{"compound": "kesterite-type MgCu2SnSe4", "system": "Sn-site Pb (Pb_Sn), 1 in 4", "method": "MACE-MPA-0 (machine-learned potential)", "substitution energy [eV]": 0.6}
{"compound": "1T-NbS2", "space_group": "P-3m1", "system": "Nb-site Ta (Ta_Nb), 1 in 9", "method": "r2SCAN+D3(BJ)", "substitution energy [eV]": -0.1}
{"compound": "Hf2Zr2S7Se", "space_group": "P3m1", "system": "S-site Br (Br_S) (site 1 of 7), 1 in 28", "method": "rVV10", "substitution energy [eV]": 0.1}
{"compound": "TiHfCN", "space_group": "P4mm", "system": "Zr substituting for Ti (next to 5 C and 1 N), 1 in 12", "method": "HSE06", "remark": "doubtful: it includes the strain energy of another functional's geometry", "substitution energy [eV]": 0.0}